First-principles data

Formula; Case; Theory; Remark; Electronic contribution to the reaction energy [eV]; Reaction free energy at 200 °C with each gas at 1 bar [eV]; Reaction free energy at 300 °C with each gas at 1 bar [eV]; Reaction free energy at 400 °C with each gas at 1 bar [eV]
reaction Cu(hfac)(cod)(g) + SiH4(g) → Cu(s) + SiH3OC(CF3)(CHC(CF3)(O))(g) + cod(g) + 1/2 H2(g); cod: 1,5-cyclooctadiene, hfac: hexafluoroacetylacetonate; RPBE//rev-vdW-DF2; this method missed its lab check, putting depositions too far uphill; -0.28; -0.77; -0.87; -0.98
the reaction NiCp2(g) + SiH2I2(g) → NiSi(s) + 2 CpH(g) + I2(g); -; RPBE//rev-vdW-DF2; this method missed its lab check, putting depositions too far uphill; -0.59; -1.06; -1.18; -1.29
the reaction Ti(C6H6)2(g) + 4 SiH2I2(g) → TiSi2(s) + 2 C6H6(g) + 2 SiHI3(g) + 2 H2(g) + 2 HI(g); -; RPBE//rev-vdW-DF2; this method missed its lab check, putting depositions too far uphill; -0.72; -2.38; -2.69; -3.02
the reaction Ni(CH2CHCH2)2(g) + 7 H2(g) → Ni(s) + 6 CH4(g); -; optB88-vdW//rev-vdW-DF2; this method missed its lab check, putting depositions too far uphill; -7.27; -5.24; -5.04; -4.81